{"formula": "HfZrTaVTe8", "sg": "P2/m", "xc": "LAK", "net moment [μB per atom]": 0.17}